Simulation summary

compound & space group & case & method & remark & result \\
\hline
In$_{2}$GaAl$_{3}$N$_{6}$ & Cm, no. 8 & neutral V$_\text{N}$ center (site 3 of 6), 36-atom simulation cell & PBEsol & - & mean outward relaxation of the nearest neighbours around the defect 0.010 angstrom; largest displacement magnitude among host-lattice atoms 0.102 angstrom \\
hexagonal iron monogermanide & - & (10$\bar{1}$0)-oriented surface, slab thickness = 5.7 Å & PBE & - & mean nearest-neighbour distance 2.428 angstrom; height difference between the highest and lowest nuclei in the film 4.364 angstrom; closest atom–atom distance 2.395 angstrom \\
lithium iron dioxide & R$\bar{3}$m, no. 166 & (11$\bar{2}$0)-oriented surface, slab thickness = 8.4 Å & r2SCAN & - & magnetization M 1.10 μB/atom \\
InP & - & (110) film, about 8 Å thick & AM05 & - & N(E) within ~0.2 eV of E$_{F}$ 0.342 states/eV per atom \\
Hf$_{3}$CN$_{2}$ & P$\bar{3}$m1, no. 164 & S$_\text{N}$ center, 1 out of 8 & r2SCAN & doubtful & ΔE$_{sub}$ 2.81 eV \\
Mg2ZnO3 & Immm & (001) surface, 18.2 Å film & HSE06 & - & calculated direct band gap 2.915 eV \\
MnFePtNi & P4mm, no. 99 & (1 1 0)-oriented surface, slab thickness = 11.4 Å & rev-vdW-DF2 & - & magnetization M 1.87 μB/atom \\
MgCdZnO$_{3}$ & Cm, no. 8 & - & HSE06 & - & calculated maximum gap around the Fermi energy 2.413 eV; calculated gap between the highest occupied and lowest unoccupied levels 2.413 eV \\
Ta$_{3}$NbO$_{10}$ & Amm2, no. 38 & neutral V$_\text{Ta}$ center (site 2 of 3), 28-atom simulation cell & PBEsol & doubtful & maximum atom-resolved spin moment 0.954 μB \\
Ta2VC3 & P-3m1 & - & PBE & - & bulk modulus 310 GPa \\
TiSSe & - & neutral V$_\text{Ti}$ center in a sheet, 36-atom simulation cell, with respect to the elemental phases & PBE & doubtful: it includes the strain energy of another functional's geometry & E$_{f}$ 5.82 eV \\
MoSeTe & P$\bar{6}$m2, no. 187 & neutral Se$_\text{Mo}$ center (next to 6 Te), 24-atom simulation cell & rev-vdW-DF2 & - & mean outward relaxation of the nearest neighbours around the defect 0.256 angstrom; largest displacement magnitude among host-lattice atoms 0.423 angstrom \\